{"compound": "nickel disilicide (NiSi2)", "space_group": "#225", "system": "ε_[001] = -2%, uniaxial", "method": "DFT-r2SCAN", "lowest Γ-point phonon frequency excluding acoustic modes (imaginary reported as negative) [1/cm]": 318.7}
{"compound": "Ca2TiZrO6", "space_group": "P4/mmm", "method": "DFT-r2SCAN", "lowest Γ-point phonon frequency excluding acoustic modes (imaginary reported as negative) [1/cm]": -243.1}
{"compound": "2H-indium arsenide", "system": "(0001) in-plane biaxial strain of -4.5%", "method": "PET-OMAD-S (machine-learned potential)", "lowest Γ-point phonon frequency excluding acoustic modes (imaginary reported as negative) [1/cm]": 32.99}
{"compound": "zinc-blende silicon carbide", "system": "ε_[001] = -1.5%, uniaxial", "method": "SCAN", "lowest Γ-point phonon frequency excluding acoustic modes (imaginary reported as negative) [1/cm]": 791.4}